Crystal	Functional	First-electron trap depth [eV]	Optical ionization energy of the first trapped electron [eV]	Binding energy E_b [eV]
isolated Ti impurity in HfO2 at Δμ(O) = −3 eV	r²SCAN (Freysoldt)	1.21	2.00	0.000